Crystal & Symmetry & Case & Method & Remark & Solution energy (against bulk Sb) [eV] \\
\hline
Os & P63/mmc & Sb on Os's site & DFT (r2SCAN) & not checked against measurements & 2.41 \\